First-principles data

According to rev-vdW-DF2, the reaction CH3CH2OH* → CH2CH2OH* + H* on Cu(111) (remark: not checked against measurements) has a surface reaction energy ΔE, each adsorbate in its own cell of 0.79 eV.
According to ωB97M-V/C-PCM//B3LYP-D4 with no outer waters, the aqueous equilibrium [AsO2(OH)2]⁻ + H3PO4 ⇌ [As(HPO4)(OH)4]⁻ (ligand, in any protonation state: phosphate) (remark: not checked against measurements, and ωB97M-V/SMD's mean absolute error on binding constants is 8.1 log units) has a decadic logarithm of K$_{eq}$ at 25 °C of 2.7.
At the r²SCAN-D4/SMD//B3LYP-D4 level, H$_{3}$PO$_{4}$-mediated Si–N bond cleavage in the Si(NH$_{2}$)$_{2}$F-NHSiH$_{3}$ cluster model of SiN_x in water (6 additional explicit waters, etchant concentration 1 mol/L, associative mechanism, alternative to the lowest-energy path located) (remark: this method missed its lab check; ωB97M-V's Si-N barriers are far below those from measured etch rates) shows a ΔG‡ at 25 °C (maximum rise in G from the reactants or any prior minimum) of 29.7 kJ/mol.
According to a collision-limit estimate on ωB97M-V//PBE0-D3(BJ) with Lindemann falloff, the gas-phase reaction BBr3 → BBr2 + Br (remark: not checked against measurements) has a log₁₀ k$_{ub}$ (s⁻¹), upper bound at T = 300 °C and p(N$_{2}$) = 100 Pa of -23.9.